Task: estimate the r²SCAN+rVV10 result for Tl2HgS4 (P-42m, tetragonal).
Answer: density ρ 6.65 g cm⁻³, energy relative to the most stable decomposition products 78 meV atom⁻¹ and E_coh per atom 2.72 eV/atom

Task: estimate the r²SCAN+U result for Sr2AgCuO4 (C2/m, monoclinic).
Answer: density ρ 5.64 g cm⁻³ and energy relative to the most stable decomposition products 51 meV atom⁻¹

Task: estimate the DFT-r2SCAN result for Na6SrBi2Mg2HgO12 (P2, monoclinic).
Answer: density ρ 5.83 g cm⁻³ and E_coh per atom 3.88 eV/atom

Task: estimate the r²SCAN+rVV10 result for MgCdZnAs2 (I4_1/acd, tetragonal).
Answer: density ρ 5.09 g cm⁻³, energy relative to the most stable decomposition products 28 meV atom⁻¹ and E_coh per atom 2.56 eV/atom

Q: What does DFT-r2SCAN give for Mg4HfN4 (P-43m, cubic)?
A: The density ρ is 4.72 g cm⁻³, the energy relative to the most stable decomposition products is 334 meV atom⁻¹ and the E_coh per atom is 4.52 eV/atom.

Task: estimate the r²SCAN+U result for V2O5 (P42/m).
Answer: density ρ 3.79 g cm⁻³ and energy relative to the most stable decomposition products 72 meV atom⁻¹
When V2O5 (rhombic, Pmmn) is measured, the density is 3.357 g/cm³ (291 K).

Q: What does r²SCAN+rVV10 give for PbHfS3 (Cmcm, orthorhombic)?
A: The density ρ is 7.08 g cm⁻³, the energy relative to the most stable decomposition products is 14 meV atom⁻¹ and the E_coh per atom is 5.16 eV/atom.
Measurements on PbHfS3 (orthorhombic, Pnma) find a density of 6.84 g/cm³ (X-ray density).

Q: What does DFT-r2SCAN give for MnAg4 (I4/m, tetragonal)?
A: The density ρ is 9.54 g cm⁻³, the energy relative to the most stable decomposition products is 27 meV atom⁻¹, the E_coh per atom is 2.92 eV/atom and the density of states at the Fermi level is 0.31 per eV per atom.

Task: estimate the r²SCAN+rVV10 result for NaAsS2 (Cc, monoclinic).
Answer: density ρ 2.93 g cm⁻³, energy relative to the most stable decomposition products -44 meV atom⁻¹ and E_coh per atom 3.31 eV/atom
Experimentally, NaAsS2 (monoclinic, P21/c) has a density of 2.86 g/cm³ (directly measured density).

Q: What does DFT-r2SCAN give for YGeSbTe4 (Pnma, orthorhombic)?
A: The density ρ is 5.41 g cm⁻³ and the E_coh per atom is 3.43 eV/atom.

Task: estimate the DFT-PBEsol result for W3Ge2 (I4/mmm, tetragonal).
Answer: density ρ 15.21 g cm⁻³, energy relative to the most stable decomposition products 47 meV atom⁻¹ and density of states at the Fermi level 0.38 per eV per atom

Q: What does DFT-r2SCAN give for ZrV2 (I41/amd)?
A: The density ρ is 6.18 g cm⁻³, the energy relative to the most stable decomposition products is 49 meV atom⁻¹, the E_coh per atom is 4.94 eV/atom and the density of states at the Fermi level is 0.92 per eV per atom.
In experiments on ZrV2 (Fd-3m), the density is 6.4 g/cm³.

Q: What does DFT-r2SCAN give for half-Heusler NbCoSb (F-43m, cubic)?
A: The density ρ is 8.64 g cm⁻³, the energy relative to the most stable decomposition products is 159 meV atom⁻¹, the E_coh per atom is 4.76 eV/atom and the density of states at the Fermi level is 1.14 per eV per atom.
In the lab, NbCoSb (F-43m) shows a density of 8.844 g/cm³ (half-Heusler, polycrystal, from lattice constant, hot pressed at 900 C, X-ray density).

Q: What does r²SCAN+rVV10 give for Ba2ErPaO6 (C2/m, monoclinic)?
A: The density ρ is 7.80 g cm⁻³ and the energy relative to the most stable decomposition products is -70 meV atom⁻¹.

Q: What does vdW-DF-cx give for IrTe2 (Pnma)?
A: The density ρ is 10.36 g cm⁻³, the energy relative to the most stable decomposition products is 16 meV atom⁻¹ and the density of states at the Fermi level is 0.26 per eV per atom.
In the lab, IrTe2 (P-3m1) shows a density of 10.3 g/cm³ (X-ray density).

Task: estimate the DFT-r2SCAN result for Ba2Sr3P3H (C2/m, monoclinic).
Answer: density ρ 4.02 g cm⁻³, energy relative to the most stable decomposition products 10 meV atom⁻¹ and E_coh per atom 3.61 eV/atom

Q: What does DFT-r2SCAN give for Ca3Co2O6 (R-3c, rhombohedral)?
A: The density ρ is 4.54 g cm⁻³, the energy relative to the most stable decomposition products is 37 meV atom⁻¹ and the E_coh per atom is 5.35 eV/atom.

Q: What does r²SCAN+U give for Cm7Mo7O30 (R-3, rhombohedral)?
A: The density ρ is 8.62 g cm⁻³ and the energy relative to the most stable decomposition products is 28 meV atom⁻¹.

Q: What does DFT-r2SCAN give for Cu2SiTe2Se (Cmc2_1, orthorhombic)?
A: The density ρ is 5.62 g cm⁻³, the energy relative to the most stable decomposition products is 63 meV atom⁻¹ and the E_coh per atom is 3.41 eV/atom.

Task: estimate the DFT-r2SCAN result for K2Pt2Ge (P-3m1, trigonal).
Answer: density ρ 5.28 g cm⁻³, energy relative to the most stable decomposition products 75 meV atom⁻¹, E_coh per atom 3.71 eV/atom and density of states at the Fermi level 0.45 per eV per atom

Q: What does DFT-PBEsol give for Sc3SiO (Pm-3m)?
A: The density ρ is 3.83 g cm⁻³, the energy relative to the most stable decomposition products is 87 meV atom⁻¹ and the density of states at the Fermi level is 0.94 per eV per atom.

Task: estimate the DFT-PBEsol result for CuAg2Zn3 (P4/mmm, tetragonal).
Answer: density ρ 9.26 g cm⁻³, energy relative to the most stable decomposition products 16 meV atom⁻¹ and density of states at the Fermi level 0.25 per eV per atom

Task: estimate the r²SCAN+rVV10 result for Se3S (P3121).
Answer: density ρ 4.25 g cm⁻³, energy relative to the most stable decomposition products 27 meV atom⁻¹ and E_coh per atom 2.77 eV/atom

Q: What does DFT-r2SCAN give for TaVO5 (Pnma, orthorhombic)?
A: The density ρ is 4.50 g cm⁻³, the energy relative to the most stable decomposition products is -44 meV atom⁻¹ and the E_coh per atom is 6.64 eV/atom.